r2SCAN gives Fe2CuGe in P4/mmm a net spin moment of 0.00 μB/atom.

r2SCAN gives AgTaS2 in P63/mmc a net spin moment of 0.00 μB/atom.

r²SCAN+rVV10 predicts that KCaMg3Bi3 in P-6 has a net spin moment of 0.00 μB/atom.

r²SCAN+rVV10 predicts that ScZrTe4Br in Pmm2 has a net spin moment of 0.00 μB/atom.

r2SCAN predicts that Ba2TlBi in Fm-3m has a net spin moment of 0.00 μB/atom.

r²SCAN+rVV10 gives Li2Se in P4_2/mnm a net spin moment of 0.00 μB/atom.

PBEsol gives NbCrP in Pnma (remark: the magnetic order is undecided) a net spin moment of 0.41 μB/atom.

r2SCAN predicts that NaBaAu4 in P6/mmm has a net spin moment of 0.00 μB/atom.

r²SCAN+rVV10 predicts that CsK4Bi2 in R-3m has a net spin moment of 0.00 μB/atom.

r2SCAN predicts that VMo2P in I-42m has a net spin moment of 0.00 μB/atom.

rev-vdW-DF2 predicts that BiBr in C2/m has a net spin moment of 0.00 μB/atom.

optB86b-vdW predicts that perovskite-type AgTiO2F has a net spin moment of 0.00 μB/atom.

r2SCAN predicts that MoAlB MAB phase in Cmcm has a net spin moment of 0.00 μB/atom.

r²SCAN+rVV10 gives VAs in P6_3/mmc a net spin moment of 0.00 μB/atom.

PBEsol gives LiPdPtAl in F-43m a net spin moment of 0.00 μB/atom.

r²SCAN+rVV10 predicts that NaHgCl in P4/nmm has a net spin moment of 0.00 μB/atom.

r²SCAN+rVV10 gives Sr2Ni5Si3 in P21/m a net spin moment of 0.00 μB/atom.

r²SCAN+D4 predicts that Sc2CF2 in P-3m1 has a net spin moment of 0.00 μB/atom.

r2SCAN gives Mg2AuAl3 in R-3m a net spin moment of 0.00 μB/atom.

r2SCAN predicts that Tc2Rh3 in R-3m has a net spin moment of 0.00 μB/atom.

r²SCAN+rVV10 gives Cs3OI in P6_3/mmc a net spin moment of 0.00 μB/atom.

r2SCAN gives KPt7(CN)15 in C2 a net spin moment of 0.00 μB/atom.

PBEsol predicts that ThZnPN in R-3m has a net spin moment of 0.00 μB/atom.

r2SCAN predicts that Hg26Pb15Se11 in P4/mmm has a net spin moment of 0.00 μB/atom.

r²SCAN+rVV10 predicts that CsPbAs in Imm2 has a net spin moment of 0.00 μB/atom.

r2SCAN gives Mo2CoB2 in Immm a net spin moment of 0.00 μB/atom.

r²SCAN+rVV10 gives TlTe in I4/mcm a net spin moment of 0.00 μB/atom.

HSE06 predicts that YGeSbO6 in R3 has a net spin moment of 0.00 μB/atom.

PBEsol predicts that Li3GaF6 in R3 has a net spin moment of 0.00 μB/atom.

r²SCAN+rVV10 gives Ni3In2S2 shandite a net spin moment of 0.00 μB/atom.

r²SCAN+rVV10 predicts that NaLi2AlAs2 in I-42d has a net spin moment of 0.00 μB/atom.

r2SCAN gives CsGeSiH in P3m1 a net spin moment of 0.00 μB/atom.